Q: What does r2SCAN give for Ga2Np in I4_1/amd?
A: The magnetic moment is 0.0 μB/atom.

Task: estimate the PBE result for NiScAs in P-62m.
Answer: magnetic moment 0.0 μB/atom

Q: What does r2SCAN give for indium(I) tetrafluoroborate (InBF4) in F-43m?
A: The magnetic moment is 0.0 μB/atom.

Task: estimate the HSE06+D3 result for BiNa2O2Cl in P-1.
Answer: magnetic moment 0.0 μB/atom

Task: estimate the r2SCAN result for InWTi2 in Fm-3m.
Answer: magnetic moment 0.0 μB/atom

Task: estimate the r2SCAN result for Co3Fe2Sm in P6/mmm (remark: 4f moments left out).
Answer: magnetic moment 1.6 μB/atom

Task: estimate the HSE06 result for K7As3 in P6_3/mmc.
Answer: magnetic moment 0.0 μB/atom

Task: estimate the HSEsol result for rubidium lead fluoride (RbPbF3) in I4/mcm.
Answer: magnetic moment 0.0 μB/atom

Task: estimate the r2SCAN result for Co3Fe3MgP4 in P-6m2 (remark: the magnetic order is undecided).
Answer: magnetic moment 0.2 μB/atom

Q: What does r2SCAN give for ReNbY2N6 in P2_1?
A: The magnetic moment is 0.0 μB/atom.

Q: What does PBE give for SnNbHfB in P-3m1?
A: The magnetic moment is 0.0 μB/atom.

Q: What does PBE give for Fe3Ti2Ge2 in R3m?
A: The magnetic moment is 0.3 μB/atom.

Task: estimate the r2SCAN+rVV10 result for SnBrF in Pnma.
Answer: magnetic moment 0.0 μB/atom

Task: estimate the r2SCAN result for GaMnSc in P4_122.
Answer: magnetic moment 0.0 μB/atom

Task: estimate the r2SCAN result for InBa2 in Pnma (remark: the magnetic order is undecided).
Answer: magnetic moment 0.2 μB/atom

Task: estimate the r2SCAN result for Ag9Ge2O8I in C2/m.
Answer: magnetic moment 0.0 μB/atom

Q: What does PBE give for AlCuTeSe in Pnma?
A: The magnetic moment is 0.0 μB/atom.

Q: What does r2SCAN+U give for VYb2O4 in P4_2/ncm?
A: The magnetic moment is 0.1 μB/atom.

Q: What does r2SCAN give for SnHf2Ba3O9 in P-3m1?
A: The magnetic moment is 0.0 μB/atom.

Task: estimate the r2SCAN+rVV10 result for CaCdSi2O8H4 in P1.
Answer: magnetic moment 0.0 μB/atom

Task: estimate the r2SCAN+rVV10 result for Si2H6ClF in Pc.
Answer: magnetic moment 0.0 μB/atom

Task: estimate the r2SCAN result for AgCdF4 in P21/c.
Answer: magnetic moment 0.0 μB/atom

Task: estimate the HSE06 result for ZnNa2GeO4 in Pc.
Answer: magnetic moment 0.0 μB/atom

Q: What does PBE give for Sm2AgRbS4 in Cmcm (remark: 4f moments left out)?
A: The magnetic moment is 0.0 μB/atom.